First-principles data

r2SCAN on r2SCAN+rVV10 geometries gives a surface N atom (bonded to 2 Si, and to Si of the adsorbate; 1.3 Å below the adsorbate-free surface's top heavy atom) beside the adsorbed product of the step N-H* + N-SiH(NMe2)2* → (N)2SiH(NMe2)* + HNMe2 (earlier: SiH(NMe2)3 binds at N-H and loses NMe2 as HNMe2) on β-Si₃N₄(0001) surface with 6.0 NH₂ and 6.0 NH groups per nm² (at a coverage of 0.67/nm²) (remark: the product may have lower forms) a net Bader charge of the nitrogen atom in the ground state of -2.31 e and a QTAIM charge of N in the presence of the core hole, including the hole's charge of -1.73 e.

r2SCAN on r2SCAN+rVV10 geometries predicts that a surface N atom (bonded to 3 Al, and to Al of the adsorbate; 1.7 Å below the adsorbate-free surface's top heavy atom) beside the adsorbed product of the step N-H* + AlCl3 → N-AlCl2* + HCl on AlN(10-10), with one NH2 on each top Al and one H on each top N (coverage 1.08 per nm²) (remark: the product may have lower forms) has a net Bader charge of the nitrogen atom in the ground state of -2.40 e and a QTAIM charge of N in the presence of the core hole, including the hole's charge of -1.78 e.

r2SCAN on r2SCAN+rVV10 geometries gives an N atom (in C8H19MoN2; bonded to C and Mo; accepting an H bond from O; one of 2 alike) of the adsorbed product of the step O-Mo(NtBu)2(NMe2)* → O-MoH(NtBu)2* + MeN=CH2 (earlier: Mo(NtBu)2(NMe2)2 binds at O-H and loses NMe2 as HNMe2) on α-cristobalite SiO2(101) with 4.9 single silanols per nm² (coverage 0.61 per nm²) (remark: the product may have lower forms) a net Bader charge of the nitrogen atom in the ground state of -1.12 e, a QTAIM charge of N in the presence of the core hole, including the hole's charge of -1.05 e, a Bader electron gain ΔN of the adsorbate in response to core ionization (overestimates the transferred charge) of 0.22 and a difference between the highest and lowest initial-state N 1s shifts of like atoms of 0.13 eV.

r²SCAN predicts that a tantalum-for-gallium substitution (Ta_Ga) in GaN (charge +2, atom: N with 1 Ta at 1.95 Å and 3 Ga at 2.03 Å, 1.9 Å from the defect) has a net Bader charge on N in the ground state of -1.59 e and a Bader charge difference Δq of N (defective minus pristine crystal) of 0.02 e.